Simulation summary

Mo2Ag3Co3 (Amm2, No. 38), +3% uniaxial strain along [010] by WC -> magnetic moment 0.00 μB/atom
Mn2NiPdAl4 (Pmmm), +3% biaxial strain in the (001) plane by PBEsol -> magnetic moment 0.53 μB/atom
V2FeCo3 (C2, No. 5), +4.5% biaxial strain in the (001) plane by PBEsol -> magnetic moment 0.59 μB/atom
HfMnCoRh (F-43m, No. 216), -0.5% uniaxial strain along [001] by rMS-RPBEl -> magnetic moment 1.29 μB/atom